DFT results

Formula  Method  Remark  0 K thermochemical threshold energy [eV]
gas-phase reaction e + SbF5 → SbF4 + F⁺ + 2e  B2GP-PLYP-D3(BJ)//ωB97X-D3(BJ)  not checked against measurements  21.59
gas-phase dissociative electron attachment e⁻ + AsMe2(SMe) → AsMe2 + SMe⁻  r²SCAN-D4//ωB97X-D3(BJ)  not checked against measurements  0.82